PbGe₂S₃ (Cmc2₁); a switching path; intrinsic coercive field: 6.7 MV/cm
NaCaBi (P6₃/mmc), temperature: 300, doping: 20; scattering in proportion to the density of states in r2SCAN with spin-orbit coupling; Seebeck coefficient α with DOS-proportional scattering at an n-type carrier density of 10²⁰ cm⁻³ and 300 K: 13 μV K⁻¹; p-type Seebeck coefficient S (10²⁰ cm⁻³, 300 K, DOS-proportional scattering): 15 μV K⁻¹
La2NH (R-3m); DFT-r2SCAN; magnetic moment: 0.00 μB per atom
KGeBrF₂ (P2₁/m), gap: G0W0; the Bethe-Salpeter equation (on r2SCAN's bands); Eb^BSE (lowest singlet exciton): 1.440 eV; E(first bright exciton) − E(S1): 93 meV; energy of the first non-dark singlet exciton relative to the lowest singlet: 93 meV; first bright exciton's total oscillator strength: 8.19 per nm³; oscillator strength of the first bright exciton along its strongest polarization direction: 24.6 per nm³; singlet–triplet exchange splitting of the lowest exciton: 904.7 meV